DFT results

When a free-standing Hf$_{0.5}$Zr$_{0.5}$O$_2$ slab (parent phase: polar orthorhombic Pca21, orientation: (001), cation layers: 6) (polar axis c, Hf and Zr in alternate planes, at -1.5% biaxial strain, bare, faces named by its polarization as cut) is calculated with LDA on r²SCAN+rVV10 geometries (remark: not checked against measurements), the energy of the equally strained crystal that it was cut from relative to the bulk monoclinic (P21/c) phase without strain is 41.4 meV per cation.
When a free-standing HfO$_2$ slab (parent phase: polar orthorhombic Pca21, orientation: (011), cation layers: 8) (polar axis c, at +3% biaxial strain, bare, faces named by its polarization as cut) is calculated with HSE06 on r²SCAN+rVV10 geometries (remark: not checked against measurements), the energy of the equally strained crystal that it was cut from relative to the bulk monoclinic (P21/c) phase without strain is 132.7 meV per cation.
When a freestanding (112)-oriented tetragonal ZrO$_2$ (P42/nmc) thin film with a thickness of 8 cation layers (indexed on a 3.6 × 3.6 × 5.2 Å cell, at +3% biaxial strain, bare) is calculated with LDA on r²SCAN+rVV10 geometries (remark: not checked against measurements), the energy of the equally strained crystal that it was cut from relative to the bulk monoclinic (P21/c) phase without strain is 135.3 meV per cation.